Computed values

When Ba3La2Sb4 (P21/m) is calculated with r2SCAN, the density is 5.66 g/cm³, the energy above competing phases is 31 meV/atom and the cohesive energy is 4.08 eV/atom.
When RbPO3 (P21/c) is calculated with r2SCAN, the density is 3.29 g/cm³, the energy above competing phases is -85 meV/atom and the cohesive energy is 4.98 eV/atom.
When CaF2 (Fm-3m) is calculated with r2SCAN, the net magnetic moment is 0.00 μB per atom.
We ran r2SCAN+rVV10 on RuSbTe4 (#10) (spin-unpolarized) and found that its density is 7.23 g/cm³, its cohesive energy is 3.44 eV/atom and its states at Fermi level is 0.337 per eV per atom.